Simulation summary

| compound | symmetry | case | method | result |
|---|---|---|---|---|
| monoclinic CuZnSi$_2$O$_6$ | #15 | - | r2SCAN+U | largest spin magnetic moment in an atom-centered sphere 0.76 Bohr magnetons |
| orthorhombic SrLuCuS$_3$ | #63 | - | HSE06 | calculated minimum direct energy gap 2.50 eV; calculated band gap including spin-orbit coupling 2.26 eV |
| TaNbMo4 | Cmmm | - | r²SCAN | nearest-neighbour Mo–Mo distance 2.72 Å; minimum Nb–Mo interatomic distance 2.79 Å; minimum Ta–Mo interatomic distance 2.79 Å |
| tetragonal BaIrPdIn$_2$ | #129 | - | r²SCAN | cell volume per atom 24.1 Å³ per atom |
| orthorhombic Sc$_5$IrPt$_2$ | #55 | 193Ir Mössbauer effect | r²SCAN | Ir IS vs. Ir metal 2.85 mm/s |
| monoclinic Hg$_2$BrF | #8 | - | r2SCAN+rVV10 shifted to the HSE06 gap | lowest photon energy with direct absorption coefficient α$_{dir}$ ≥ 1 μm⁻¹ 3.15 eV; calculated absorption onset energy minus bandgap 0.57 eV; lowest photon energy with direct absorption coefficient α$_{dir}$ ≥ 10 μm⁻¹ 3.15 eV; α$_{dir}$(589 nm) 0.00 per μm; theoretical maximum power conversion efficiency of a 0.5 μm thick solar cell from direct absorption 2.5 % |
| Mg5Au4Al4 | I4/m | - | r²SCAN | ρλ along the worst axis 15.7 ×10⁻¹⁶ Ω m² |
| monoclinic Sr$_4$LaMn$_5$O$_{15}$ | #12 | - | r2SCAN+U | hole eff. mass (b direction) 0.13 mₑ; hole effective mass m$_h$* at 23° from the (001) normal 0.17 mₑ; effective mass of holes at an angle of 4° to [10−1] 2.5 mₑ |
| monoclinic RuOF$_2$ | #4 | - | r²SCAN | conduction-band effective mass at 3° from the a axis 1.6 mₑ; electron effective mass along [010] 1.6 mₑ; electron effective mass at 3° from the normal to the ab plane 11 mₑ |
| tetragonal La$_2$Ni$_3$AuSn$_4$ | #115 | - | r²SCAN | calculated band gap including spin-orbit coupling 0.00 eV |
| tetragonal SrCoNiSi$_2$ | #119 | - | r²SCAN | net magnetization 0.00 μB/atom |
| Sc6SbAs3S2 | C2/m | - | r²SCAN | Bader volume averaged over Sc sites 11.2 Å³; Bader volume averaged over Sb sites 34.3 Å³; Bader volume averaged over As sites 29.8 Å³; Bader volume averaged over S sites 27.2 Å³ |
| monoclinic Mg$_3$Hf$_2$TaN$_6$ | #12 | - | r²SCAN | density of states at the Fermi energy including spin-orbit interaction 0.15 per eV per atom; E$_{coh}$ (SOC) 5.97 eV per atom |
| tetragonal LiThBiS | #129 | - | r²SCAN | effective mass of holes in the a–b plane 0.23 mₑ; hole mass parallel to the c-axis 0.42 mₑ |
| tetragonal Ni$_5$Zn$_2$As | #139 | - | r²SCAN | Bader volume averaged over Ni sites 11.0 Å³; Bader volume averaged over Zn sites 11.1 Å³; Bader volume averaged over As sites 14.1 Å³ |
| monoclinic Ta$_3$S$_4$ | #12 | - | r²SCAN | cell volume per atom 17.4 Å³ per atom |